Computed values

[r2SCAN+rVV10] ZnO(10-10) (wurtzite, clean surface), surface O atom (bonded to 2 Zn, and to Mo of the adsorbate; 0.1 Å above the adsorbate-free surface's top heavy atom; one of 2 alike) beside reacted MoO2Cl2 (split into ClMoO2 (on O and Zn) and Cl (on Zn)), 0.75 nm⁻² coverage (remark: other products may be lower): smallest bond length d(O–Zn) = 1.98 Å, largest bond length d(O–Zn) = 1.99 Å, O(surface)-Mo(adsorbate) bond distance = 1.94 Å